First-principles data

## monoclinic AsCu2O7V in Cc
r2SCAN+U results
remark: with a line 93% as strong at 737 cm⁻¹
position of the strongest IR band: 789 cm^-1

## monoclinic Cl8Fe2Mn in C2/m
r2SCAN+U+rVV10 results
position of the strongest IR band: 174 cm^-1
I_IR of the most intense line: 713 km/mol per formula unit
total IR intensity per unit volume: 10.20 km/mol per Å³
relative contribution of the strongest band to the total infrared intensity: 28 %
maximum zone-center phonon frequency without the nonanalytic correction: 312 cm^-1

## CuZnMoO5 in C2/m
r2SCAN+U results
remark: with a line 100% as strong at 777 cm⁻¹
position of the strongest IR band: 888 cm^-1

## triclinic Li4Mn3O10Ti2 in P-1
r2SCAN+U results
remark: with a line 81% as strong at 350 cm⁻¹
position of the strongest IR band: 464 cm^-1